Calculated properties

1. Ti2Mg (space group Cmcm, no. 63): r²SCAN volume per atom 18.4 Å^3/atom